Calculated properties

According to HISS, the V_Hf defect in hafnon (HfSiO4) (net spin 2 μB at charge +2 and 1 μB at charge +1, in a metastable form at charge +1) (remark: such barriers missed their lab check, and real ones can be far lower) has a classical capture barrier from the configuration-coordinate curves (hole capture at charge +1) of 0.01 eV and a Marcus capture barrier (hole capture at charge +1) of 0.01 eV.
According to RPBE ΔSCF on r2SCAN+rVV10 geometries, an F atom (bonded to Mo; F-Mo 1.87 Å) of intact adsorbed MoF6 on clean (110)-oriented NiAl surface (coverage 1.08 per nm²) (remark: its lab check passed, but had no case like this; partly dissociated, with a bond stretched by over 18%) has a core-level F 1s binding energy (from the Fermi level, calibrated to one measured line) of 683.25 eV.
According to RPBE + dilute-defect thermodynamics, the V_Al defect in monoclinic Al8Mo3 in No. 12 (the 4i Al site whose nearest neighbor is Al at 2.65 Å, cell with β = 101°) (remark: not checked against measurements) has an effective formation energy at low temperature (stoichiometric crystal) of 1.94 eV.
According to DFT (PBEsol), the hexagonal Ru (10-11) surface in No. 194 (unreconstructed, terrace ending in a close pair of planes) (remark: not checked against measurements) has a surface energy of 3.35 J/m².
At the r2SCAN+rVV10 level, the reaction As (second layer) + Ge (top layer) → As (top layer) + Ge (second layer) (direct exchange between the top two layers; the two bonded atoms swap places directly, with no adatom or vacancy to help) on bare Ge(001)-2×1 surface (2.56 nm² cell) shows a zero-point correction to the activation barrier of -0.02 eV and a zero-point correction to the reaction energy of 0.01 eV.
According to ωB97M-V//r2SCAN+rVV10, the reaction O-Zr(NMe2)3* → O-Zr(NMe2)(NMeCH2)* + HNMe2 (hydrogen transfer between ligands; following O-H* + Zr(NMe2)4 → O-Zr(NMe2)3* + HNMe2; the grafted Zr is bonded to one O and one OH of the surface) on α-cristobalite SiO2(101) with single silanols (one OH per surface Si) at 4.9 per nm² (1.63 nm² cell) (remark: not checked against measurements; other bonds change too) has a reaction energy (to the separated products) of 0.75 eV, a reaction energy (to the adsorbed products, before desorption) of 0.22 eV and a desorption energy of the gaseous product of 0.53 eV.
According to rev-vdW-DF2, N2O* → NO* + N* on Cu(111) has a N-N distance in the transition state (breaking bond) of 2.27 Å, a magnitude of the transition state's imaginary frequency (rigid slab) of 49 cm-1, a net Bader charge on the adsorbate in the transition state of -1.00 e and a zero-point correction to the forward barrier of -0.07 eV.
At the r2SCAN+rVV10 level, vacancy-compensated Ba-doped Pca2₁ ZrO2, Ba on 9.38% of cation sites and vacancies on 4.69% of O sites (stress-free, one quasi-random Zr29Ba3O61 cell) (remark: the polar phase is strongly distorted) shows a density of 5.957 g/cm³ and an effective polar phonon frequency of 270 cm-1.